Simulation summary

According to r2SCAN, Tl2PtBr2Cl4 (I4/mmm) has a volume of 27.9 Å³ per atom.

According to r2SCAN, AgAu5 (P-62m) has a volume of 17.5 Å³ per atom.

At the WC level, AgZn2AlS4 (I-42m) shows a calculated smallest direct gap of 1.960 eV.

At the LDA level, Ti2MgCaO6 (R3) shows a formation energy of -3.39 eV per atom.

At the DSH level, TlMgCl3 (Pm-3m) shows a calculated smallest direct gap of 6.478 eV.

At the r2SCAN level, ordered Sn0.125Ge0.125Si0.75 (P-42m) (+2.4% biaxial strain in the (001) plane, other dimensions held) shows a lowest optical phonon at the zone centre (negative if imaginary) of 97.90 cm⁻¹.

At the r2SCAN+rVV10 level, Ga4NP2Sb (P3m1) (+2% uniaxial strain along [1-100]) shows a density of states within about 0.2 eV of the Fermi level of 0.089 states/eV per atom.

At the SCAN level, Zn2MgSrGe2 (P-3m1) shows a density of states within about 0.2 eV of the Fermi level of 0.188 states/eV per atom.